{"compound": "LaGe5", "space_group": "Immm", "system": "Sn substituting for Ge (10-fold site), 1 in 20", "method": "DFT-PBEsol", "substitution energy [eV]": 0.0}
{"compound": "NbRh2Al3", "space_group": "P4/mmm, tetragonal", "system": "Hg replacing Al (HgAl) (8-fold site), 1 in 12", "method": "DFT-HSE06", "substitution energy [eV]": 3.2}
{"compound": "Cu2InGaTe4", "space_group": "I-42m, tetragonal", "system": "Ge replacing Ga (GeGa), 1 in 4", "method": "PET-MAD-S 1.6 (machine-learned potential)", "substitution energy [eV]": 1.3}
{"compound": "Sc2AlN", "space_group": "P63/mmc", "system": "Zn substituting for Al, 1 in 8", "method": "PET-OMat-S (machine-learned potential)", "substitution energy [eV]": 0.3}